substitutional Bi on the Mo site in freestanding 2H-MoS2 monolayer
functional: dielectric-dependent range-separated hybrid r²SCAN
remark: such values missed their lab check
donor level (+/0) above E_v: 0.56 eV
donor level (+/0) below E_c: 2.20 eV
charge-state transition energy E(+1/0) on the absolute vacuum scale: -6.10 eV
acceptor level (0/-) above E_v: 1.44 eV
acceptor level (0/-) below E_c: 1.32 eV
charge-state transition energy E(0/-1) on the absolute vacuum scale: -5.22 eV

the product complex of the gas-phase protolysis Pt(CH3)2(cod) + HCOOH → Pt(HCOO)(CH3)(cod) + CH4, singlet; cod: 1,5-cyclooctadiene
functional: r²SCAN-D4//ωB97X-D3(BJ)
remark: not checked against measurements
enthalpy minus the summed enthalpies of the isolated reactants, all at 298 K: -81.8 kJ/mol

Hf5GaSn3 (P63/mcm), r2SCAN structure
functional: LAK + Boltzmann transport with a constant mean free path
remark: not checked against measurements
orbital MR (B ⊥ I, Bλ = 100 T nm, three-axis average): 4.1 %
orbital MR (B ⊥ I, Bλ = 1000 T nm, three-axis average): 77 %
longitudinal orbital magnetoresistance Δρ/ρ at Bℓ = 100 T nm, averaged over three axes: 1.5 %
longitudinal orbital magnetoresistance Δρ/ρ at Bℓ = 1000 T nm, averaged over three axes: 20 %

bare α-Al2O3(0001), C atom (bonded to 3 H and N; one of 6 alike) of intact adsorbed SiH(NMe2)3, coverage 0.73 per nm²
functional: HSE06 ΔSCF on r²SCAN+rVV10 geometries
remark: its lab check passed, but had no case like this
E_B(C 1s) (adsorbate-free surface E_vac = 0, calibrated to one experimental line): 291.53 eV

As2NaSn2 (R-3m, #166), r2SCAN-optimized geometry
functional: r²SCAN + Boltzmann transport with a constant relaxation time
remark: this method missed its lab check on Hall coefficients for a constant mean free path; without dispersion, so weakly bound layers or chains may lie too far apart; the mean Hall coefficient's sign depends on the scattering that is assumed; so anisotropic that a polycrystal's value can lie far from the mean
ordinary Hall coefficient R_0 at 295 K in a weak field parallel to a (negative for electron-like carriers): -8.21 ×10⁻¹⁰ m³/C
R_H (ordinary, B → 0, B ∥ c, T = 295 K, negative if electron-like): -5.50 ×10⁻¹⁰ m³/C
ordinary Hall coefficient R_0 in the weak-field limit at 295 K, averaged over directions (negative for electron-like carriers): -7.31 ×10⁻¹⁰ m³/C

FeCl2(10-14) facet, reaction Fe* + 2 Cl* + 2 PMe3(g) → Fe vacancy + FeCl2(PMe3)2(g) at a top Fe atom (originally bonded to 5 Cl), lateral cell area of 1.50 nm²
functional: HSE06-D3(BJ)//r²SCAN+rVV10
remark: not checked against measurements; includes a rearrangement of the surface; the vacancy's form may be peculiar to r2SCAN+rVV10
overall reaction energy, normalised to the number of atoms removed: 0.92 eV

second transition state in the aqueous cleavage of the Si-N bond of Si(NH2)2-NH in the ring Si(NH2)2NH(SiH2NH)2 (a cluster model of silicon nitride) by F⁻, 3 further explicit waters, etchant at 1 mol/L, associative path; at this point: H transfer
functional: B3LYP-D4/C-PCM
d(Si–N) for the bond to the leaving group: 1.759 angstrom
magnitude of the imaginary vibrational frequency: 830 cm⁻¹

a-Si3N4 with an areal density of 4.3 per nm² for NH2 and 4.3 per nm² for NH, reaction N-H* + Hf(OiPr)4 → N-Hf(OiPr)3* + iPrOH (Hf(OiPr)4 = tetraisopropoxohafnium) at a full inhibitor layer of acetylacetone (enol) (bound by Hacac + NH2* → C5H7O2* + NH3; 3.4 per nm²), less one molecule per cell,, lateral cell area: 1.16 nm²
functional: HSE06-D3(BJ)//r²SCAN+rVV10
remark: not checked against measurements; crowded by its periodic images; from a constrained structure, not a true saddle; its edge-sharing tetrahedra may be unusually reactive; one patch of a glass that a learned potential made; the slab has a lower form
ΔE‡ (from the adsorbed state): 2.98 eV